Calculated properties

RPBE gives Al-doped Σ9 (114)[1-10] symmetric tilt grain boundary in bcc W (one solute atom per 0.85 nm²) (remark: the same calculation in r2SCAN missed its lab check) a minimum segregation energy over all sites, relative to a substitutional site in bulk W (negative if bound) of -0.61 eV.